{"compound": "In3Ga3Te5Se", "space_group": "Pm", "method": "PBE", "volume [Å³/atom]": 27.8}
{"compound": "orthorhombic Si₄TaTi", "space_group": "F222, #22", "system": "(110)-oriented surface, 8.3 Å thick layer", "method": "PBE", "work function [eV]": 4.38}
{"compound": "Co4NiSi10", "space_group": "P-1", "system": "neutral Si interstitial, 30-atom cell, from the pure elements", "method": "LDA", "remark": "doubtful: it includes the strain energy of another functional's geometry", "formation energy [eV]": 1.90}
{"compound": "trigonal Pb₃SSeTe", "space_group": "P3m1, #156", "system": "(11-20)-oriented surface, 6.4 Å thick layer", "method": "PBEsol", "remark": "doubtful: it includes the strain energy of another functional's geometry", "surface energy [J/m2]": 0.52}
{"compound": "rhombohedral ordered Sn₀.₂Si₀.₈C", "space_group": "R3m, #160", "system": "neutral carbon-on-silicon antisite defect (site 4 of 4), 30-atom supercell", "method": "PBE", "theoretical widest gap near the Fermi level [eV]": 0.314, "theoretical gap between filled and empty levels [eV]": 0.314}
{"compound": "rhombohedral K₂O₃Sn₂", "method": "SevenNet-0 (machine-learned potential)", "formation energy [eV/atom]": -1.49}
{"compound": "orthorhombic AuPdSn₈", "space_group": "C222, #21", "system": "(010)-oriented surface, 17.3 Å thick layer", "method": "optB88-vdW", "remark": "doubtful: it includes the strain energy of another functional's geometry", "surface energy [J/m2]": 0.56}
{"compound": "trigonal LaPd₅YZn₅", "space_group": "P3m1, #156", "system": "neutral vacancy on the palladium sublattice (next to 6 Pd and 2 Zn), 36-atom supercell", "method": "PBEsol", "density of states within about 0.4 eV of the Fermi level [states/eV per atom]": 0.436}
{"compound": "HgZnSeTe", "space_group": "R3m", "system": "(11-20) surface, 6.5 Å film", "method": "PBEsol", "theoretical band gap [eV]": 0.99}
{"compound": "trigonal ordered Ge₀.₂₅Si₀.₇₅", "space_group": "P3m1, #156", "system": "(11-20)-oriented surface, 3.8 Å layer with hydrogen surface passivation", "method": "PBE", "ionization potential [eV]": 5.56}
{"compound": "monoclinic ordered Sn₀.₅Ge₀.₅Se₀.₅Te₀.₅", "space_group": "Pm, #6", "system": "neutral vacancy on the selenium sublattice (next to 3 Ge), 32-atom supercell", "method": "rVV10", "theoretical widest gap near the Fermi level [eV]": 0.360, "theoretical gap between filled and empty levels [eV]": 0.360}
{"compound": "CoNiSi4", "space_group": "R-3m", "system": "neutral Co-on-Si antisite (10-fold site), 24-atom cell", "method": "LDA", "density of states within about 0.4 eV of the Fermi level [states/eV per atom]": 0.372, "spin polarisation near the Fermi level [%]": -3.23, "net spin moment of the cell [μB]": 0.756, "largest spin moment on one atom [μB]": 0.536}
{"compound": "cubic C₃GeSi₄", "space_group": "P-43m, #215", "method": "PBE", "lattice constant a [Å]": 4.686}
{"compound": "rutile WO2", "space_group": "P42/mnm", "system": "N substituting for O, 12.5% N", "method": "r2SCAN", "lattice constant a [Å]": 4.931, "lattice constant c [Å]": 2.772, "mean distance from the doped site to its 3 nearest neighbours [Å]": 1.937, "change in volume per atom [%]": 1.218}
{"compound": "cobalt monoaluminide", "system": "(110)-oriented slab, roughly 10 Å in thickness, outermost Al sites occupied by Ti", "method": "PBE", "work function [eV]": 4.63}
{"compound": "GeSiO4", "space_group": "Pmn21", "system": "(100) surface, 4.2 Å film", "method": "HSE06@PBE", "theoretical band gap [eV]": 2.07}
{"compound": "orthorhombic ordered Ta₀.₅Nb₀.₅WS₄", "space_group": "Cmm2, #35", "method": "PET-MAD-S 1.6 (machine-learned potential)", "volume [Å³/atom]": 19.4}
{"compound": "rhombohedral ordered CdS₀.₂₅Se₀.₂₅Te₀.₅", "space_group": "R3m, #160", "system": "(11-20)-oriented surface, 11.0 Å thick layer", "method": "r2SCAN", "mean distance to the nearest neighbour [Å]": 2.650, "distance between the film's outermost nuclei [Å]": 9.883, "shortest distance between two atoms [Å]": 2.471}
{"compound": "ordered BiSbSe₀.₅Te₂.₅", "system": "nanosheet", "method": "r2SCAN+rVV10", "ionization potential [eV]": 5.31}
{"compound": "Pt2SSe2Te", "space_group": "P3m1", "system": "sheet, 3 layers", "method": "MS2", "remark": "doubtful", "work function [eV]": 4.75}
{"compound": "tetragonal B₂Ir₂Zn", "space_group": "I4/mmm, #139", "system": "(101)-oriented surface, 11.6 Å thick layer", "method": "vdW-DF", "remark": "doubtful: it includes the strain energy of another functional's geometry", "surface energy [J/m2]": 2.11}
{"compound": "trigonal C₂GePb₃", "space_group": "P3m1, #156", "system": "(11-20)-oriented surface, 8.0 Å thick layer", "method": "LDA", "remark": "doubtful: it includes the strain energy of another functional's geometry", "surface energy [J/m2]": 0.71}
{"compound": "trigonal Ge₂PbSeTe₂", "space_group": "P3m1, #156", "system": "neutral selenium-on-tellurium antisite defect (6-fold site), 24-atom supercell", "method": "PBEsol", "theoretical widest gap near the Fermi level [eV]": 0.355, "theoretical gap between filled and empty levels [eV]": 0.355}
{"compound": "orthorhombic CaCu₃Zn₂", "space_group": "Cmmm, #65", "method": "PBEsol", "mean distance from Cu to its 6 nearest neighbours [Å]": 2.511}
{"compound": "tetragonal GeSiW", "space_group": "I4mm, #107", "method": "rev-vdW-DF2", "volume [Å³/atom]": 14.6}
{"compound": "SiTe2", "space_group": "I-42d", "system": "(110) surface, 20.0 Å film", "method": "PBE0@PBE", "ionization potential [eV]": 6.17}
{"compound": "monoclinic Al₂CoNi", "space_group": "P2₁, #4", "system": "(100)-oriented surface, 9.1 Å thick layer", "method": "optB88-vdW", "remark": "doubtful: it includes the strain energy of another functional's geometry", "surface energy [J/m2]": 1.99}
{"compound": "trigonal Al₂C₆Ta₇Ti", "space_group": "P3m1, #156", "system": "nitrogen-for-carbon substitution (site 2 of 6), N doping level: 16.7%", "method": "r2SCAN", "lattice constant a [Å]": 3.117, "lattice constant c [Å]": 24.10, "mean distance from the doped site to its 6 nearest neighbours [Å]": 2.200, "change in volume per atom [%]": -0.407}
{"compound": "TiVSi4", "space_group": "Amm2", "system": "(010) surface, 3.5 Å film", "method": "PBE", "work function [eV]": 4.56}
{"compound": "tetragonal BiLaPb₂", "space_group": "P4/mmm, #123", "method": "MACE-MPA-0 (machine-learned potential)", "volume [Å³/atom]": 31.1}
{"compound": "body-centered cubic elemental thallium", "system": "(111)-oriented surface, 5.7 Å thick layer", "observed": "bulk Tl (P63/mmc): band gap 0 eV (a metal, no gap)", "method": "RPBE", "theoretical band gap [eV]": 0.00}
{"compound": "SrSnN2", "space_group": "P4/nmm", "system": "(100) surface, 4.0 Å film", "method": "HSE03", "ionization potential [eV]": 3.91}